With PBEsol+DMFT, we obtain for YMn2Ga2 in I4/mmm (remark: not the ground state) a maximum PM-phase persistent d-shell moment of 3.426 μB and a maximum equal-time d-shell moment of 3.607 μB.

With LDA, we obtain for orthorhombic GeS in Pnma (+4.5% shear strain between [010] and [100]) (remark: doubtful: it relaxed to a cell whose proportions differ from the given one's by over 8%) a minimum optical phonon frequency ω_min at the Γ point (imaginary modes negative) of 51.05 cm⁻¹.